Task: estimate the DFT (PBEsol) result for Sn incorporated on the As sublattice (next to 4 Ga) in triclinic Ga5AlP3As3 in P1 (sublattice concentration 1/9).
Answer: energy of substitution 1.79 eV

Task: estimate the DFT (PBE) result for monoclinic CoPtSi2 in P2_1.
Answer: enthalpy of formation -0.43 eV atom⁻¹

Q: What does DFT (LDA) give for the (010) face of monoclinic ordered In0.2Ga0.8P in Cm (3.9 Å thick film)?
A: The valence band maximum below the vacuum level is 5.77 eV.

Q: What does DFT (r2SCAN) give for a neutral As antisite on the Ga site in trigonal In2GaAs2Sb in P3m1 (cell size N_atoms = 24) (remark: doubtful)?
A: The near-Fermi-level density of states (DOS, window half-width ≈ 0.4 eV) is 0.085 states/eV per atom.

Task: estimate the DFT (PBE) result for the (110) face of cubic double perovskite Ba2CaMoO6 (6.0 Å thick film).
Answer: E_surf 0.78 J/m^2

Task: estimate the DFT (PBE) result for the (001) surface of Zr2Ti3N5 in C2/m (4.9 Å film).
Answer: vacuum work function 2.18 eV

Task: estimate the DFT (PBEsol) result for Sr substituting for Ca in CaSi2 in C2/m (1 in 12).
Answer: energy of substitution 0.27 eV

Q: What does DFT (PBEsol) give for Ge substituting for As (next to 1 Al and 3 Ga) in Ga2AlAs3 in Cm (under -1% of biaxial strain in the (001) plane, 1 in 15)?
A: The a-axis length is 6.997 Å, the b-axis lattice constant is 11.91 Å, the cell parameter along the c axis is 3.973 Å, the doped-site bond distance d_avg, averaged over the 4 nearest neighbours is 2.425 Å and the relative variation of the volume per atom is 0.291 %.

Q: What does DFT (PBE) give for a neutral Nb-on-Li antisite in NaLiNb2O6 in R3 (40-atom cell, from the pure elements)?
A: The formation energy E_f is 3.21 eV.

Task: estimate the PET-OMAD-S (machine-learned potential) result for the (001) surface of V2Cl in C222 (5.7 Å film).
Answer: E_surf 3.93 J/m^2

Task: estimate the DFT (r2SCAN) result for Zr incorporated on the Y sublattice in elpasolite Rb2NaYF6 (sublattice concentration 1/4).
Answer: total spin magnetic moment of the cell 0.999 μB and maximum local spin moment 0.755 μB

Experimentally, bulk SnO2 (rutile, P42/mnm) has a band gap of 3.5 eV.
Task: estimate the HSE06@PBE result for the (001) surface of rutile SnO2 in P42/mnm (4.8 Å film).
Answer: calculated band gap Eg 2.03 eV

Task: estimate the DFT (PBEsol) result for a (100)-cut slab of Ag2NiSn (film thickness ~9 Å, plane indexed on the ordered lattice).
Answer: vacuum work function 4.60 eV

Q: What does HSE06@PBE give for the (001) surface of NaSb in P21/c (16.7 Å film)?
A: The valence band maximum below the vacuum level is 3.76 eV.

Task: estimate the DFT (r2SCAN) result for a free-standing 2D crystal of ordered AlTe0.5Se0.5.
Answer: effective mass of electrons 0.43 m0

Task: estimate the DFT (PBE) result for the (11-20) face of rhombohedral ordered Mg0.8Cd0.2S in R3m (6.1 Å thick film).
Answer: average nearest-neighbor distance 2.412 Å, film thickness (nucleus to nucleus) 4.510 Å and separation of the closest pair of atoms 2.371 Å